First-principles data

With DFT (PBEsol), we obtain for CuAuSn (No. 139) a density of 11.85 g/cc, a decomposition energy (negative if stable) of 16 meV per atom and a N(EF) of 0.31 per eV per atom.